DFT results

With PET-OMAD-S+D3(BJ) (machine-learned potential), we obtain for GaNbS₂Se₂ (Pm) a ΔHf of -0.67 eV atom⁻¹.
With MACE-MPA-0 (machine-learned potential), we obtain for the neutral point defect Cuᵢ in NbSSe (P3m1) (36-atom cell, from the pure elements) (remark: doubtful: it includes the strain energy of another functional's geometry) a formation energy of -0.37 eV.
Calculations on HfSnO4 (P21/c) with GGA-PBE (remark: doubtful: it includes the strain energy of another functional's geometry) yield a ΔHf of -2.51 eV atom⁻¹.
Calculations on a 2D form of Br₆CrV with GGA-PBE (remark: doubtful: the cell and its end members may not have kept one structure) yield a mixing energy relative to isostructural CrBr₃ and VBr₃ sheets of 11.94 meV per atom.